{"compound": "Sc₄Ga₃N₇", "space_group": "Immm, orthorhombic", "method": "DFT (PBEsol)", "electron effective mass [m_e]": 0.40}
{"compound": "Cd₂PbS₂Te", "space_group": "I-4m2, tetragonal", "method": "DFT (r2SCAN)", "electron effective mass [m_e]": 0.35}
{"compound": "NaTl₂GaF₆", "space_group": "P-3m1, trigonal", "method": "DFT (PBEsol)", "electron effective mass [m_e]": 0.66}
{"compound": "InAlS₃", "space_group": "R3m, rhombohedral", "method": "DFT (LDA)", "remark": "doubtful", "electron effective mass [m_e]": 0.21}
{"compound": "Y2OH4", "space_group": "R-3m", "method": "hybrid DFT (HSE06)", "electron effective mass [m_e]": 0.86}
{"compound": "PbZnS₂", "space_group": "Pmn2₁, orthorhombic", "method": "AK13", "electron effective mass [m_e]": 0.47}
{"compound": "Ca₃AlGa₂Si₂TaO₁₄", "space_group": "C2, monoclinic", "method": "BEEF-vdW", "electron effective mass [m_e]": 0.81}
{"compound": "KAg₃Se₂", "space_group": "P-3m1, trigonal", "method": "DFT (r2SCAN)", "electron effective mass [m_e]": 0.35}
{"compound": "InTaF6", "space_group": "R-3", "method": "DFT (PBEsol)", "remark": "doubtful", "electron effective mass [m_e]": 2.85}
{"compound": "CaZn₄O₅", "space_group": "C2/m, monoclinic", "method": "DFT (PBEsol)", "electron effective mass [m_e]": 0.22}
{"compound": "WSnS₂Te₂", "space_group": "C2, monoclinic", "method": "TM", "remark": "doubtful", "electron effective mass [m_e]": 1.20}
{"compound": "Y2NaAgS4", "space_group": "Pm", "method": "TASK", "remark": "doubtful", "electron effective mass [m_e]": 0.85}
{"compound": "Ga₄Al₂As₃P₃", "space_group": "P3m1, trigonal", "method": "DFT (r2SCAN)", "remark": "doubtful", "electron effective mass [m_e]": 0.20}
{"compound": "Li4BaSb2", "space_group": "R-3m", "method": "DFT (LDA)", "electron effective mass [m_e]": 0.38}
{"compound": "CsZnAs", "space_group": "P6₃/mmc, hexagonal", "method": "r²SCAN+D3(BJ)", "electron effective mass [m_e]": 0.36}
{"compound": "LaScCu₂O₂Te₂", "space_group": "P4mm, tetragonal", "method": "AM05+U", "electron effective mass [m_e]": 0.88}